First-principles data

a (1 1 0)-oriented Ta4MoCr surface [P4/mmm] (11.2 Å film) was studied in vdW-DF3-opt1, where its average DOS within approximately ±0.2 eV of the Fermi level equals 0.956 states/eV per atom.